orthorhombic YWN₂ (yttrium tungsten nitride) (Pnma, orthorhombic), (112) facet, terminated by N over N and YW by DFT (r2SCAN) -> tensile surface stress averaged over directions 2.0 N/m
monoclinic Cu₂HfTe₃ (copper hafnium telluride) (C2/m, monoclinic), F substitutional on Te, site 4i at 0.42 0 0.64 by hybrid DFT (HSE06) -> transition level above valence band (+1/0) 0.49 eV, transition level below conduction band (+1/0) 0.06 eV
CaIn2O4 (Fd-3m), Ca on In's site by r2SCAN with HSE06 band edges (remark: further charges may be stable) -> emission width at 300 K (electron capture at charge 0) 0.59 eV
monoclinic HfO2 (P21/c), La on Hf's site next to Mg on Hf's site by DFT (r2SCAN) (remark: the host may rearrange around La_Hf–Mg_Hf(-1)) -> binding energy (positive if they attract) (La_Hf(-1) + Mg_Hf(0) → La_Hf–Mg_Hf(-1)) 1.08 eV
trigonal BaSrZn₂O₂Se₂ (P3m1, trigonal), interstitial H by r2SCAN with HSE06 band edges -> transition level above valence band (+1/-1) 2.46 eV, transition level below conduction band (+1/-1) 0.68 eV
orthorhombic CoC₄N₂H₄Cl₂(010) slab (Cmmm, orthorhombic), terminated by 2 H over Cl, from the bulk band edges by r2SCAN+rVV10 -> ionization energy 5.60 eV
orthorhombic Gd₂TiO₅ (gadolinium titanium oxide) (Pnma, orthorhombic), (001) facet, terminated by O over Gd by DFT (r2SCAN) -> surface energy 1.34 J/m2
monoclinic intermetallic Hf₃Zr₂Fe₂(201̄) slab (C2/m, monoclinic), terminated by a half-occupied layer of Zr over Hf by DFT (r2SCAN) -> moment within spheres of topmost atoms (Fe) 0.85 μB
rhombohedral Sn₃TeSe₈ (R3̄m, rhombohedral), interstitial H, in the growth that favours it most by r2SCAN+rVV10 with HSE06 band edges -> formation energy with Fermi level at valence band top (charge +1) 0.80 eV, formation energy with Fermi level at valence band top (charge 0) 1.10 eV
monoclinic gallium oxide, complex of an O self-interstitial and a Hf substitutional on Ga by DFT (r2SCAN) -> metastable transition level above valence band (+1/0) 1.57 eV, metastable transition level above valence band (0/-1) 1.50 eV
Sr2ZnO3 (Pnma), Pr on Sr's site, site 4c at 0.09 0.25 0.22 by r2SCAN with HSE06 band edges (remark: 4f levels left out) -> transition level above valence band (+1/0) 4.27 eV, transition level below conduction band (+1/0) 0.03 eV
monoclinic SbAsO₄(011) slab (P2₁/m, monoclinic), terminated by a half-occupied layer of O over AsO, a half-occupied layer of O and Sb by r2SCAN+rVV10 -> surface energy 0.65 J/m2